crystal	system	method	remark	result
bare (10-10) facet of hexagonal wurtzite ZnO	B atom (in BCl2; bonded to 2 Cl, and to O of the surface) of reacted BCl3 (split into BCl2 (on O and Zn) and Cl (on Zn)), coverage 0.75 per nm²	r²SCAN on r²SCAN+rVV10 geometries	other products may be lower	ground-state Bader charge of B 2.16 e
h-BN	B-on-N antisite paired with a Mg substitutional on B, at the measured lattice, charge +3	DFT (r2SCAN)	-	average net Bader charge of 2 boron atoms at a distance of 2.8 Å from the defect centre 2.21 e; Bader charge of one N atom 3.2 Å from the defect center -2.27 e; average net Bader charge of 2 boron atoms at a distance of 3.6 Å from the defect centre 2.21 e